First-principles data

Compound & Symmetry & Theory & ΔH$_f$ [eV per atom] & experiment \\
\hline
Zn$_2$SiO$_4$ & #139 & r²SCAN & -1.83 & Zn2SiO4 (R-3): formation enthalpy -1636.7 kJ/mol (298 K) \\